Q: What does Stillinger-Weber (force field) give for hexagonal zinc sulphide (-1.5% biaxial strain in the (0001) plane, other dimensions held)?
A: The strain energy is 5.778 meV/atom and the avg. in-plane stress (+ = tension) is -3.492 GPa.

Q: What does PET-OMat-S (machine-learned potential) give for Fe2MnNi5Pt4 (P4mm) (+3% uniaxial strain along [001])?
A: The strain energy is 5.612 meV/atom and the tension-positive uniaxial stress is 4.907 GPa.

Task: estimate the PBEsol result for In2N7Sc5 (C2/m) (-1.5% biaxial strain in the (001) plane).
Answer: strain energy 7.651 meV/atom and avg. in-plane stress (+ = tension) -6.949 GPa

Task: estimate the MACE-MPA-0 (machine-learned potential) result for ordered CdSe0.2Te0.8 (R3m) (+1.6% biaxial strain in the (0001) plane).
Answer: strain energy 3.527 meV/atom and avg. in-plane stress (+ = tension) 0.980 GPa

Q: What does MACE-MPA-0 (machine-learned potential) give for MnO6Ti2Zn (R3) (+2.25% shear strain between [1-100] and [11-20])?
A: The strain energy is 1.309 meV/atom and the σ_shear is 1.686 GPa.

Task: estimate the EAM (force field) result for alpha-zirconium (P63/mmc) (+3% biaxial strain in the (10-10) plane, other dimensions held).
Answer: strain energy 34.31 meV/atom and avg. in-plane stress (+ = tension) 8.176 GPa

Task: estimate the PET-OMAD-S (machine-learned potential) result for Cl9In5 (R-3c) (+1.2% biaxial strain in the (0001) plane).
Answer: strain energy 0.774 meV/atom and avg. in-plane stress (+ = tension) 0.380 GPa

Q: What does PBE+D3(BJ) give for Ga2TeSe (P-3m1) (-2% biaxial strain in the (0001) plane)?
A: The strain energy is 7.227 meV/atom and the avg. in-plane stress (+ = tension) is -2.095 GPa.

Task: estimate the PBE+D3(BJ) result for Hf2S6Zr (P-3m1) (-0.75% uniaxial strain along [1-100]).
Answer: strain energy 0.520 meV/atom and tension-positive uniaxial stress -1.022 GPa

Task: estimate the rigid-ion Morse (force field) result for ordered Ba0.5Sr0.5TiO3 (Fm-3m) (+0.75% biaxial strain in the (001) plane).
Answer: strain energy 0.981 meV/atom and avg. in-plane stress (+ = tension) 1.663 GPa

Q: What does PET-MAD-S 1.6 (machine-learned potential) give for GeO6Si2 (C222) (+1.6% biaxial strain in the (001) plane)?
A: The strain energy is 2.846 meV/atom and the avg. in-plane stress (+ = tension) is 1.971 GPa.

Task: estimate the PET-MAD-S 1.6+D3(BJ) (machine-learned potential) result for GaN3ScY (Cm) (+3% biaxial strain in the (001) plane).
Answer: strain energy 22.84 meV/atom and avg. in-plane stress (+ = tension) 9.578 GPa

Task: estimate the Tersoff (force field) result for ordered Ge0.3Si0.7 (Cm) (+4.5% shear strain between [001] and [010]).
Answer: strain energy 6.312 meV/atom and σ_shear 2.154 GPa

Q: What does CHGNet 0.3.0+D3(BJ) (machine-learned potential) give for NbO5Ta (Pmm2) (+3.38% shear strain between [100] and [001])?
A: The strain energy is 1.831 meV/atom and the σ_shear is 1.242 GPa.

Q: What does SevenNet-0 (machine-learned potential) give for Ag3CuNi2Sn2 (P-4m2) (-1.6% biaxial strain in the (001) plane)?
A: The strain energy is 1.989 meV/atom and the avg. in-plane stress (+ = tension) is -1.338 GPa.

Task: estimate the PBEsol result for CrIn2O6 (P-31m) (-3% uniaxial strain along [0001]).
Answer: strain energy 6.361 meV/atom and tension-positive uniaxial stress -5.804 GPa